Simulation summary

formula & space group & theory & result & lab value \\
\hline
Sb2OSe2 & P4/nmm, no. 129 & rev-vdW-DF2 & volume 22.5 Å³/atom & - \\
copper(I) telluride & P-3m1, no. 164 & HSE & theoretical least direct gap 1.21 eV; density 6.67 g/cm³; energy above competing phases -10 meV/atom & Cu2Te (hexagonal, P6/mmm): density 7.27 g/cm³ \\
MgSb2Te4 & R-3m, no. 166 & r2SCAN+rVV10 with the gap of HSE06, with independent particles & film's extinction coefficient k at 193 nm 1.56; film's refractive index n at 193 nm 1.18 & - \\
NaCd2 & P6/mmm & r2SCAN+rVV10 & width of the hyperbolic range of photon energy 0.00 eV; chroma C* 4; lightness L* 91; redness a* -4; yellowness b* -2; least plasma energy over polarisations 6.40 eV & - \\
Ho6Cu16Al7 & Fm-3m, no. 225 & r²SCAN & ratio of the second-greatest to the greatest of the three principal plasma energies 1; share of sunlight that a flat surface absorbs 35 %; transmittance of daylight through a film 200 nm thick 0.00 %; plasmonic quality −ε1/ε2 at 555 nm 0.38; reflectance at 555 nm 55 %; contrast of the reflectance between polarisations at 555 nm 0 points & - \\
La3Al4Si6 & P-3m1, no. 164 & isotropic Eliashberg theory in r2SCAN & superconducting temperature by isotropic Eliashberg theory 0.3 K & - \\
CuFeGa4O8 & I-4m2, no. 119 & r2SCAN+U & bulk modulus 192 GPa & - \\
monoclinic ScOF & P21/c & r2SCAN0 & theoretical band gap 7.58 eV & - \\
ZnTi5N6 & C2/m, no. 12 & r²SCAN & phonon-limited resistivity at 300 K along the best direction 26.53 μΩ cm & - \\
Ca4MnTiO8 & Cmmm, no. 65 & r2SCAN+U & largest atomic moment 2.48 μB; magnetisation 0.00 T; lead of parallel spins over the best other order -11 meV per magnetic atom & - \\
TbHg2 & P6/mmm & r2SCAN+D4 & bulk modulus 77 GPa & - \\
K2SrP4O12 & I-4, no. 82 & PBE0, of the electrons alone, at long wavelengths & birefringence 0.018; refractive index 1.502 & - \\
NpPd7 & Fm-3m, no. 225 & r²SCAN & density 12.64 g/cm³; energy above competing phases 15 meV/atom; cohesive energy 4.54 eV/atom; states at Fermi level 0.31 per eV per atom & - \\
In2Te2Se & Cc, no. 9 & r²SCAN & formation energy -0.53 eV/atom & - \\
RuIr2Te6 & C2/m, no. 12 & HSE & theoretical band gap 0.00 eV & - \\
double perovskite Ba2ScNbO6 (210) surface & - & r²SCAN & surface energy 1.32 J/m2 & - \\